Calculated properties

formula & case & method & remark & change in zero-point energy on sublimation [kJ/mol] \\
\hline
solid C15H39N4SbSi3 (SMILES C[Si](C)(C)[N]1CCN2CC[N]([Si](C)(C)C)[Sb]1[N]([Si](C)(C)C)CC2) & molecular crystal, space group R-3, 2 formula units per primitive cell & rev-vdW-DF2 & this method missed its lab check on differences between like compounds & -3.3 \\